{"formula": "Ti2HfSe", "case": "(110) thin film, thickness ≈ 10 Å, indices referred to the ordered cell", "xc": "DFT-r2SCAN", "work function φ [eV]": 3.31}
{"formula": "Zr3NO", "sg": "R-3", "case": "(0001)-oriented surface, thickness t = 10.4 Å", "xc": "DFT-HSE06", "work function φ [eV]": 4.19}
{"formula": "Sc2N", "case": "(001) film, about 7 Å thick, with Al for the outermost Sc", "xc": "DFT-PBEsol", "work function φ [eV]": 3.25}
{"formula": "Ni3RhSi2", "sg": "Pmc21", "case": "(1 1 0)-oriented surface, thickness t = 9.6 Å", "xc": "DFT-HSE06", "work function φ [eV]": 4.62}
{"formula": "Fe2BaH6", "case": "(10-11) thin film, thickness ≈ 9 Å, indices referred to the ordered cell", "xc": "optPBE-vdW", "work function φ [eV]": 3.72}
{"formula": "PtSbTe", "sg": "P213", "case": "(0 0 1)-oriented surface, thickness t = 13.1 Å", "xc": "DFT-r2SCAN", "work function φ [eV]": 4.66}
{"formula": "L12 Sn3U", "case": "(1 1 1)-oriented surface, thickness t = 7.9 Å", "xc": "DFT (LDA)", "remark": "not the ground state; doubtful", "work function φ [eV]": 4.17}
{"formula": "PtCo4Fe", "case": "(10-10) thin film, ~10 Å thick, outermost Co replaced by Mn", "xc": "DFT-r2SCAN", "work function φ [eV]": 3.77}
{"formula": "CuCa3N2O", "sg": "P4/mmm", "case": "(1 1 0)-oriented surface, thickness t = 7.4 Å", "xc": "BEEF-vdW", "work function φ [eV]": 3.57}
{"formula": "In4Sr2Ba3", "sg": "P-3m1", "case": "(10-11)-oriented surface, thickness t = 18.4 Å", "xc": "DFT-HSE06", "work function φ [eV]": 2.30}
{"formula": "Pd3Pt4", "sg": "Immm", "case": "(0 1 0)-oriented surface, thickness t = 9.8 Å", "xc": "DFT (LDA)", "work function φ [eV]": 5.69}
{"formula": "Ti3Pd3Ge2Si", "sg": "P-62m", "case": "(10-10) surface, 11.3 Å film", "xc": "DFT-r2SCAN", "work function φ [eV]": 3.71}
{"formula": "CuPd3", "sg": "P63/mmc", "case": "(0001)-oriented surface, thickness t = 8.9 Å", "xc": "DFT-HSE06", "work function φ [eV]": 5.11}
{"formula": "Al5NiCo2Ir2", "case": "(110) thin film, approximately 8 Å in thickness, {101}-oriented with respect to the parent tetragonal axes", "xc": "DFT-PBEsol", "work function φ [eV]": 4.48}
{"formula": "AlCuIrHf", "sg": "F-43m", "case": "(1 1 0)-oriented surface, thickness t = 11.0 Å", "xc": "DFT-PBEsol", "work function φ [eV]": 4.20}
{"formula": "CaRhN", "sg": "P4/mmm", "case": "(110) surface, 12.6 Å film", "xc": "DFT-HSE06", "remark": "doubtful", "work function φ [eV]": 3.47}
{"formula": "AgSr2", "sg": "C2/m", "case": "(0 0 1)-oriented surface, thickness t = 15.0 Å", "xc": "DFT-r2SCAN", "work function φ [eV]": 2.53}
{"formula": "V3C", "sg": "Pnma", "case": "(0 1 0)-oriented surface, thickness t = 13.1 Å", "xc": "DFT-r2SCAN", "work function φ [eV]": 4.01}
{"formula": "SnCuNb", "sg": "Pnma", "case": "(0 1 0)-oriented surface, thickness t = 7.8 Å", "xc": "r2SCAN+SOC", "work function φ [eV]": 4.26}
{"formula": "CuYbAs2", "sg": "P4/nmm", "case": "(1 0 0)-oriented surface, thickness t = 7.8 Å", "xc": "r2SCAN+SOC", "remark": "doubtful", "work function φ [eV]": 4.38}
{"formula": "ordered Zr0.75Ti0.25Se0.5Te1.5", "sg": "P2/m", "case": "two-dimensional crystal, 1 layer thick", "xc": "HSE06+D3(BJ)", "work function φ [eV]": 4.90}
{"formula": "Ti4CN3", "sg": "P2/c", "case": "(0 1 0)-oriented surface, thickness t = 12.0 Å", "xc": "DFT-HSE06", "work function φ [eV]": 2.85}
{"formula": "PtPd3", "sg": "P-6m2", "case": "(11-20) surface, 8.2 Å film", "xc": "rVV10", "work function φ [eV]": 5.24}
{"formula": "Co4FeMn5", "sg": "P4/mmm", "case": "(1 1 0)-oriented surface, thickness t = 5.9 Å", "xc": "DFT-PBEsol", "remark": "doubtful", "work function φ [eV]": 4.85}